Calculated properties

r²SCAN+rVV10 predicts that Ge2AlTaO6 (#146) has a volume of 13.8 Å³/atom. DFT-PBEsol predicts that GdS2 (P21/c) has a volume of 19.7 Å³/atom. DFT (LDA) gives CdZnTe2 (P3m1) a volume of 30.5 Å³/atom. DFT-r2SCAN gives Ca2La2Ir8As7P (I4mm) a volume of 19.1 Å³/atom. DFT-r2SCAN predicts that Ni3PtGe2Si2 (#99) has a volume of 13.0 Å³/atom. DFT-r2SCAN predicts that Cu2LaSrSb2 (#164) has a volume of 25.5 Å³/atom. LAK gives AlMgPd2 (#123) a volume of 15.5 Å³/atom. DFT-r2SCAN predicts that KLiRhF6 (P312) has a volume of 15.1 Å³/atom.